DFT results

clean Mo(110), MoF6 adsorbed on a full inhibitor layer of pyridine (bound by pyridine → C5H4N* + ½ H2; 4.6 per nm²), less one molecule per cell,, 1.54 nm² surface unit cell, gas-phase pressure of 10 Pa
functional: transition-state theory on optB88-vdW//r²SCAN+rVV10
remark: not checked against measurements; the inhibitors move aside, over an unknown barrier; with estimated vibrations
log10 of the equilibrium fractional coverage by the intact molecule, ignoring reactions (400 °C): 0.0

bare cubic TaN(100), distorted, reaction [C4H12NSi]* + Hf(NMe2)4 → NMe2* + [C4H12NSi]Hf(NMe2)3* (Hf(NMe2)4 = tetrakis(dimethylamido)hafnium) at a full inhibitor layer of bis(dimethylamino)dimethylsilane (bound by SiMe2(NMe2)2 → SiC4H12N* + C2H6N*; 1.3 per nm²), 1.54 nm² cell
functional: r²SCAN+rVV10
remark: not checked against measurements; from a constrained structure, not a true saddle; its electronic state is in doubt; the ideal slab's distortion is peculiar to this cell
transition-state energy (relative to the separated reactants): 2.34 eV
activation barrier (from the adsorbed state): 3.22 eV

clean Ir(111), reaction MoCl5 → MoCl4* + Cl* at a full inhibitor layer of (dimethylamino)trimethylsilane (bound by SiMe3(NMe2) → SiC5H14N* + ½ H2; 1.9 per nm²), less one molecule per cell,, 1.59 nm² surface unit cell, gas-phase pressure of 10 Pa
functional: transition-state theory on rev-vdW-DF2//r²SCAN+rVV10
remark: not checked against measurements; the product can fall back, so it assumes a further step that takes 1 s; with estimated vibrations
log10 of the net rate per site in s⁻¹, ignoring competing reactions (250 °C): 0.7
log10 of the net rate per site in s⁻¹, ignoring competing reactions (400 °C): 0.7
log10 of the net rate per site in s⁻¹, ignoring competing reactions (550 °C): 0.7

a-SiO2 (4.1 Si-CH3/nm²), reaction Ru(PhEt)(Et-chd) → Ru(PhEt)* + Et-chd (Ru(PhEt)(Et-chd) = (1-ethyl-1,4-cyclohexadiene)(ethylbenzene)ruthenium), 1.45 nm² surface unit cell, gas-phase pressure of 10 Pa
functional: transition-state theory on r²SCAN+rVV10
remark: this method missed its lab check on sticking probabilities; a lower path may exist; an upper limit; from a constrained structure, not a true saddle; may include the release of crowding strain; one patch of a glass that a learned potential made; the slab may have a lower form; with estimated vibrations
log10 of the net rate per site in s⁻¹, ignoring competing reactions (150 °C): -31.6
log10 of the net rate per site in s⁻¹, ignoring competing reactions (250 °C): -26.3
log10 of the net rate per site in s⁻¹, ignoring competing reactions (350 °C): -22.7
log10 of the net rate per site in s⁻¹, ignoring competing reactions (450 °C): -20.1